Computed values

Formula; Symmetry; System; Theory; Result
Ge0.875Sn0.125/Si0.59375Ge0.40625 on Ge0.9Sn0.1(001); -; -; HSE06+SOC; "electron barrier from the first layer into the second -0.288 eV; hole barrier from the first layer into the second 0.350 eV; computed first layer's gap 0.280 eV; computed second layer's gap 0.342 eV"
Pnma Co2Si(100) on Pnnm OsAs2(010); -; -; r²SCAN+rVV10; "shortest distance across 2.15 Å; interface dipole -0.680 eV"
TaAs(001) (I4_1md)/Cu(100) (Fm-3m), lattice match 2; -; -; r²SCAN+rVV10; "work of separation 1.94 J/m²; shortest distance across 2.68 Å; contact potential -0.122 eV"
GeSb2Te4(0001) (R-3m) with a NaAlF4(010) (Cmcm) overlayer; -; -; r²SCAN+rVV10 with HSE06 band edges; "valence offset (film less substrate) -5.27 eV; conduction offset (film less substrate) 3.79 eV"
VGe2 contact to SiGe(001); -; -; r²SCAN; interface energy 1.11 J/m²
TiAl(101) (P4/mmm)/BN(0001) (P6_3/mmc); -; -; r²SCAN+rVV10; "shortest distance across 3.82 Å; interface dipole 0.438 eV"
Ge/ZnCdS (Zn fraction 0.5625) heterojunction grown on Zn0.5625Cd0.4375S(110); -; -; HSE06+SOC; "hole barrier from the first layer into the second 2.14 eV; computed first layer's gap 0.633 eV; computed second layer's gap 2.67 eV"
calcite-type GaBO3; R-3c; (10-14) surface; r²SCAN; surface energy 0.9 J/m2